{"compound": "trigonal EuNi(OH)2Cl2", "space_group": "P3m1", "method": "r2SCAN+U", "average spin moment per Eu atom including induced moments [Bohr magnetons]": 6.99, "average spin moment per Ni atom including induced moments [Bohr magnetons]": 1.99}
{"compound": "monoclinic SrHfVO5 (strontium hafnium vanadium oxide)", "space_group": "C2/c", "method": "r2SCAN+U", "average spin moment per V atom including induced moments [Bohr magnetons]": 1}
{"compound": "triclinic Li6V2O7 (lithium vanadium oxide)", "space_group": "P-1", "method": "r2SCAN+U", "average spin moment per V atom including induced moments [Bohr magnetons]": 1}
{"compound": "tetragonal BaYFe2O5 (barium yttrium iron oxide)", "space_group": "P4/mmm", "method": "r²SCAN", "average spin moment per Fe atom including induced moments [Bohr magnetons]": 4.26}
{"compound": "monoclinic SrCrO(AsO4)", "space_group": "C2/c", "method": "r2SCAN+U", "average spin moment per Cr atom including induced moments [Bohr magnetons]": 3}
{"compound": "orthorhombic Na5FeCl8 (sodium iron chloride)", "space_group": "Cmmm", "method": "r2SCAN+U+rVV10", "average spin moment per Fe atom including induced moments [Bohr magnetons]": 5}
{"compound": "trigonal LiTl3Co2Cl8 (lithium thallium cobalt chloride)", "space_group": "P-3m1", "method": "r2SCAN+U+rVV10", "average spin moment per Co atom including induced moments [Bohr magnetons]": 3}
{"compound": "trigonal LuCrPoO6", "space_group": "P-31c", "method": "r²SCAN", "average spin moment per Cr atom including induced moments [Bohr magnetons]": 2.65}
{"compound": "orthorhombic Y2BiFeO7 (yttrium bismuth iron oxide)", "space_group": "Imma", "method": "r²SCAN", "average spin moment per Fe atom including induced moments [Bohr magnetons]": 4.84}
{"compound": "rocksalt europous oxide", "method": "r2SCAN+U", "average spin moment per Eu atom including induced moments [Bohr magnetons]": 7}
{"compound": "orthorhombic C12H8Br2MnN4", "space_group": "Pnnm", "method": "r2SCAN+rVV10", "average spin moment per Mn atom including induced moments [Bohr magnetons]": 5}
{"compound": "monoclinic Tl2Cr2TiSe6 (thallium chromium titanium selenide)", "space_group": "C2/m", "method": "r2SCAN+rVV10", "average spin moment per Cr atom including induced moments [Bohr magnetons]": 3}
{"compound": "Zr2CuAl3", "space_group": "R-3m", "method": "r²SCAN", "average spin moment per Zr atom including induced moments [Bohr magnetons]": 0.73}
{"compound": "monoclinic RbPbVBr6 (rubidium lead vanadium bromide)", "space_group": "C2", "method": "r2SCAN+U+rVV10", "average spin moment per V atom including induced moments [Bohr magnetons]": 2}
{"compound": "Na2CoO3", "space_group": "C2/m", "method": "r2SCAN+U", "average spin moment per Co atom including induced moments [Bohr magnetons]": 1}
{"compound": "rhombohedral EuSn2Br6 (europium tin bromide)", "space_group": "R-3m", "method": "r2SCAN+U", "average spin moment per Eu atom including induced moments [Bohr magnetons]": 6.97}
{"compound": "ZnNiHfO4", "space_group": "Imma", "method": "r2SCAN+U", "average spin moment per Ni atom including induced moments [Bohr magnetons]": 2}
{"compound": "monoclinic TlPaVO5 (thallium protactinium vanadium oxide)", "space_group": "C2/c", "method": "r²SCAN", "average spin moment per V atom including induced moments [Bohr magnetons]": 1}
{"compound": "C22H28CuN2O10", "space_group": "P-1", "method": "r2SCAN+rVV10", "average spin moment per Cu atom including induced moments [Bohr magnetons]": 1}
{"compound": "monoclinic AgNi(SO4)2", "space_group": "C2/m", "method": "r2SCAN+U", "average spin moment per Ag atom including induced moments [Bohr magnetons]": 1, "average spin moment per Ni atom including induced moments [Bohr magnetons]": 2}
{"compound": "tetragonal Y-Ti-Ga compound YTi2Ga4", "space_group": "I4/mmm", "method": "r²SCAN", "average spin moment per Ti atom including induced moments [Bohr magnetons]": 0.91}
{"compound": "orthorhombic Tl2MnCl3F", "space_group": "Immm", "method": "r2SCAN+U+rVV10", "average spin moment per Mn atom including induced moments [Bohr magnetons]": 5}
{"compound": "monoclinic Na3FeS3 (sodium iron sulfide)", "space_group": "P2_1/c", "method": "r²SCAN", "average spin moment per Fe atom including induced moments [Bohr magnetons]": 4.65}
{"compound": "Ni2Ir", "space_group": "Cmcm", "method": "r²SCAN", "average spin moment per Ir atom including induced moments [Bohr magnetons]": 0.58}
{"compound": "trigonal Rb3ZnNi2F9 (rubidium zinc nickel fluoride)", "space_group": "P-3m1", "method": "r2SCAN+U", "average spin moment per Ni atom including induced moments [Bohr magnetons]": 2}
{"compound": "monoclinic C7H5FeNO5", "space_group": "P2_1/c", "method": "r2SCAN+rVV10", "average spin moment per Fe atom including induced moments [Bohr magnetons]": 4}
{"compound": "AgIrF6", "space_group": "I-4m2", "method": "r²SCAN", "average spin moment per Ir atom including induced moments [Bohr magnetons]": 2}
{"compound": "Co(NO3)2·2H2O", "space_group": "P21/c", "method": "r2SCAN+U+rVV10", "average spin moment per Co atom including induced moments [Bohr magnetons]": 3}
{"compound": "tetragonal CaMnNiAs2 (calcium manganese nickel arsenide)", "space_group": "I-4m2", "method": "r²SCAN", "average spin moment per Mn atom including induced moments [Bohr magnetons]": 3.5}
{"compound": "tetragonal perovskite PbVO3", "method": "r2SCAN+U", "average spin moment per V atom including induced moments [Bohr magnetons]": 1}
{"compound": "trigonal chromium selenide bromide", "space_group": "P3m1", "method": "r2SCAN+rVV10", "average spin moment per Cr atom including induced moments [Bohr magnetons]": 3}
{"compound": "rhombohedral lanthanum orthochromite", "space_group": "R-3c", "method": "r²SCAN", "average spin moment per Cr atom including induced moments [Bohr magnetons]": 2.93}